DFT results

At the HSEsol level, Mg4ZnSe5 (space group R3m) (remark: without LO-TO splitting) shows a highest optical phonon frequency at Γ of 339 cm^-1.

At the r2SCANh level, chalcopyrite copper aluminum telluride (remark: without LO-TO splitting) shows a highest optical phonon frequency at Γ of 325 cm^-1.